Simulation summary

[DFT-PBEsol] InNbHfC (space group P-3m1): mean density of states in a window of roughly ±0.4 eV centred on E_F = 0.338 states/eV per atom
[OFR2] In4Pt3 (space group R-3m): mean density of states in a window of roughly ±0.4 eV centred on E_F = 0.415 states/eV per atom
[DFT-HSE06] CuPt (space group I41/amd): mean density of states in a window of roughly ±0.4 eV centred on E_F = 0.463 states/eV per atom
[DFT-r2SCAN] Ga3PtNb2 (space group P63/mmc), neutral vacant Nb site (Va(Nb)), 36-atom cell: mean density of states in a window of roughly ±0.4 eV centred on E_F = 0.407 states/eV per atom